Computed values

According to r2SCAN, a vanadium substitutional on cerium in cubic CeO2 has a nearest-neighbour distance d_NN of V (neighbour: O), charge +2 of 1.76 Å, an off-center displacement of V (charge state +2) of 0.04 Å, a nearest-neighbour distance d_NN of V (neighbour: O), charge +1 of 1.76 Å, an off-center displacement of V (charge state +1) of 0.00 Å, a nearest-neighbour distance d_NN of V (neighbour: O), charge -1 of 2.08 Å and an off-center displacement of V (charge state -1) of 0.26 Å.